When Rb2TcBr6 [Fm-3m, No. 225] is calculated with r2SCAN+rVV10, the bulk modulus is 18 GPa. We ran r2SCAN+U on GaV3O8 [Cm, No. 8] and found that its bulk modulus is 149 GPa. We ran r2SCAN on SrLaZn10 [Pmmm, No. 47] and found that its bulk modulus is 72 GPa. When Tl2TeI6 [P21/c, No. 14] is calculated with r2SCAN+rVV10, the bulk modulus is 16 GPa. We ran PBEsol on TiCd [P4/nmm, No. 129] and found that its bulk modulus is 96 GPa. When Er5Ir2O12 [C2/m, No. 12] is calculated with r2SCAN, the bulk modulus is 174 GPa. We ran r2SCAN on Zr2TiN3 [Immm, No. 71] and found that its bulk modulus is 265 GPa. We ran PBEsol on ordered Ta0.5Nb0.5C [R-3m, No. 166] and found that its bulk modulus is 333 GPa. We ran r2SCAN+U on AuVO4 [P-1, No. 2] and found that its bulk modulus is 106 GPa. When ordered SnSe0.5S0.5 [P21/c, No. 14] is calculated with r2SCAN+rVV10, the bulk modulus is 31 GPa. We ran r2SCAN on Mn2Pd4GaSb [R-3m, No. 166] and found that its bulk modulus is 136 GPa. We ran r2SCAN on Zr3Ga2N [P4132, No. 213] and found that its bulk modulus is 150 GPa. When Nd4Cu2O7 [C2/m] is calculated with r2SCAN+U+rVV10, the bulk modulus is 131 GPa. When BaGd2S4 [Pnma, No. 62] is calculated with r2SCAN, the bulk modulus is 60 GPa. We ran r2SCAN+rVV10 on Al4SnSb2Se [I-42m, No. 121] and found that its bulk modulus is 55 GPa. We ran r2SCAN on Hf5ZnSnSb2 [Cmcm, No. 63] and found that its bulk modulus is 128 GPa.